Calculations on Mn1 Si1 Ta1 (Pnma, no. 62) with r2SCAN meta-GGA yield a density of 10.53 g/cm³, an energy above competing phases of -84 meV/atom, a cohesive energy of 5.87 eV/atom and a states at Fermi level of 0.25 per eV per atom.
Calculations on Ba1 Co1 O6 Te1 (C2/c, no. 15) with r2SCAN+U yield a density of 5.38 g/cm³ and an energy above competing phases of 3 meV/atom.
Calculations on B2 Rh3 Sm1 (P6/mmm, no. 191) with GGA-PBE yield a density of 9.87 g/cm³, an energy above competing phases of 2 meV/atom and a states at Fermi level of 0.41 per eV per atom.
With r2SCAN+rVV10, we obtain for Au1 Cl2 Cs1 I1 (I4/mmm, no. 139) a density of 5.14 g/cm³, an energy above competing phases of 45 meV/atom and a cohesive energy of 2.84 eV/atom.
With r2SCAN meta-GGA, we obtain for Ba1 Ga4 (I4/mmm, no. 139) a density of 6.18 g/cm³, an energy above competing phases of -121 meV/atom, a cohesive energy of 3.19 eV/atom and a states at Fermi level of 0.25 per eV per atom.
With r2SCAN meta-GGA, we obtain for Ag1 Cr1 F5 (C2/c, no. 15) a density of 4.53 g/cm³ and a cohesive energy of 3.84 eV/atom.
With GGA-PBE, we obtain for UPd3Be2 (P6/mmm) a density of 10.63 g/cm³, an energy above competing phases of 89 meV/atom, a cohesive energy of 4.56 eV/atom and a states at Fermi level of 0.89 per eV per atom.
Calculations on Ca1 O3 Re1 (R-3c, no. 167) with BEEF-vdW yield a density of 7.49 g/cm³.